Q: What does r²SCAN give for Ti3Cu4Ge2 (space group No. 189)?
A: The ΔEf is -0.38 eV atom⁻¹.

Q: What does r2SCAN+rVV10 give for ordered AuIn0.5Ga0.5Te2 (space group No. 121)?
A: The V/N is 31.2 Å³ per atom.

Q: What does r²SCAN give for antiferroelectric potassium cyanide?
A: The electron density-of-states effective mass is 1.5 m_0, the effective DOS Nc (T = 300 K) is 4.8e+19 per cm³, the energy of the next conduction band above the lowest one is 0.95 eV, the hole mass is 4.0 m_0, the hole DOS effective mass is 3.9 m_0 and the effective density of states at the valence band edge at room temperature is 2e+20 per cm³.

Task: estimate the r2SCAN+rVV10 result for Ba2IrN (space group No. 123).
Answer: V/N 30.4 Å³ per atom

Task: estimate the r2SCAN+rVV10 shifted to the HSE06 gap result for Sr4BiS2 (space group No. 63).
Answer: refractive index along the a axis at 589 nm 2.80, refractive index along the b axis at 589 nm 2.55 and real part of the refractive index for E ∥ c at 589 nm 2.58

Q: What does r²SCAN give for V4Mn3Co (space group No. 47)?
A: The absorption cross section per unit volume of a small sphere in water from 400 to 700 nm is 9.5 μm²/μm³ and the absorption cross section per unit volume of a small sphere in water from 700 to 1350 nm is 4.3 μm²/μm³.

Q: What does r²SCAN give for La4Zn3Sn (space group No. 166)?
A: The per-atom electron population of the occupied Sn(5s) states is 1.4, the occupied Sn 5s band centre relative to EF is -7.18 eV, the per-atom electron population of the occupied Sn(5p) states is 2.9 and the occupied Sn 5p band centre relative to EF is -1.75 eV.

Q: What does r²SCAN give for SrPu2H8 (space group No. 12)?
A: The closest H–H contact distance is 2.12 Å, the distance between the nearest plutonium and hydrogen atoms is 2.23 Å and the distance between the nearest strontium and hydrogen atoms is 2.38 Å.

Q: What does r2SCAN+rVV10 give for C24H22O12P4Rb2 (space group P-1)?
A: The avg. Bader vol. (Rb) is 25.9 Å³, the avg. Bader vol. (H) is 4.7 Å³, the avg. Bader vol. (C) is 11.3 Å³, the avg. Bader vol. (P) is 3.5 Å³ and the avg. Bader vol. (O) is 17.7 Å³.

Q: What does r²SCAN give for Mg8Pd2In (space group No. 12)?
A: The real permittivity ε′ at 633 nm is -26 and the dielectric loss factor ε″ at 633 nm wavelength is 15.

Q: What does r2SCAN+rVV10 give for Ta2S8At (space group I422)?
A: The V/N is 23.8 Å³ per atom.

Q: What does r²SCAN give for ScAl2 (space group No. 194)?
A: The avg. Bader vol. (Sc) is 12.8 Å³ and the avg. Bader vol. (Al) is 20.6 Å³.

Q: What does r2SCAN + spin-orbit coupling give for K6MgO4 (space group No. 186)?
A: The r2SCAN+SOC band gap is 2.24 eV.

Task: estimate the r²SCAN result for LiYO2 (space group No. 62).
Answer: effective mass of electrons 1.10 m_0

Task: estimate the r²SCAN result for Mg3Cu4Al7 (space group No. 12).
Answer: Cu 3d partial density of states at the Fermi level per eV per Cu atom 0.065 and Al 3p partial density of states at the Fermi level per eV per Al atom 0.30

Q: What does r²SCAN give for Sc4CoAl3 (space group No. 123)?
A: The Sc 3d partial density of states at the Fermi level per eV per Sc atom is 0.50, the Co 3d partial density of states at the Fermi level per eV per Co atom is 0.15 and the Al 3p partial density of states at the Fermi level per eV per Al atom is 0.15.